DFT results

(Zn, Mo) co-doped layered hexagonal AlN with 25% Zn and 8.33% Mo on the cation sites, layers held flat (σ = 0, single SQS configuration, Al$_{32}$Zn$_{12}$Mo$_{4}$N$_{48}$) was studied in DFT (PBEsol) (remark: not checked against measurements; an electronic state is unsure; a structure has almost no gap, so the k-mesh may be too coarse; a structure wasn't relaxed in its final electronic state), where its relative energy (wurtzite phase = 0) equals 168.7 meV per formula unit.
Within DFT (r2SCAN), B1-phase GaN with Cr occupying 4.17% of cation sites (σ = 0, single SQS configuration, Ga$_{46}$Cr$_{2}$N$_{48}$) (remark: the same calculation in r2SCAN+rVV10 missed its lab check) is found to have a relative energy (wurtzite phase = 0) of 838.5 meV per formula unit.
Within DFT (PBEsol), zb-GaN:Be,Zr with Be on 16.7% and Zr on 16.7% of cation sites (σ = 0, single SQS configuration, Ga$_{32}$Be$_{8}$Zr$_{8}$N$_{48}$) (remark: not checked against measurements; sensitive to the k-mesh or electronic state) is found to have a relative energy (wurtzite phase = 0) of 23.2 meV per formula unit.
Within DFT-LDA, zinc blende GaN with Li on 2.08% of the cation sites and Hf on 4.17% of the cation sites (stress-free, one quasi-random Ga45Hf2LiN48 cell) (remark: not checked against measurements) is found to have a relative energy (wurtzite phase = 0) of 20.9 meV per formula unit.
zincblende ZnO with 4.17% of the anion sites occupied by S (unstrained Zn$_{48}$O$_{46}$S$_{2}$ supercell) was studied in HSE06 on r2SCAN+rVV10 geometries (remark: not checked against measurements), where its relative energy (wurtzite phase = 0) equals 22.0 meV per formula unit.
zinc blende Al0.75Sc0.25N with As on 2.08% of the anion sites (stress-free, one quasi-random Al36Sc12N47As cell) was studied in r2SCAN+rVV10 (remark: not checked against measurements), where its relative energy (wurtzite phase = 0) equals 100.8 meV per formula unit.
layered hexagonal (held flat) AlN with Li on 8.33% of the cation sites and Ta on 8.33% of the cation sites (stress-free, one quasi-random Al40Li4Ta4N48 cell) was studied in DFT (PBEsol) (remark: not checked against measurements), where its relative energy (wurtzite phase = 0) equals 45.1 meV per formula unit.